Simulation summary

Task: estimate the r2SCAN result for the hafnium titanium platinum carbide Hf3Ti2Pt3C [P63/mcm].
Answer: volume 16.1 Å³/atom

Task: estimate the r2SCAN result for the cobalt nickel germanide CoNiGe [P63/mmc].
Answer: formation energy -0.07 eV/atom

Q: What does r2SCAN give for the Gd-Rh-Bi compound GdRhBi [Pnma]?
A: The largest atomic moment is 7.09 μB, the magnetisation is 0.00 T, the size of the spin polarisation at Fermi level is 0.0 % and the lead of parallel spins over the best other order is -6 meV per magnetic atom.

Task: estimate the PBE result for V5SnC3 [Pmn21].
Answer: formation energy -0.42 eV/atom